First-principles data

ordered CaHf0.5Zr0.5N2 in I-4m2, no. 119 was studied in r2SCAN, where its net magnetic moment equals 0.00 μB/atom.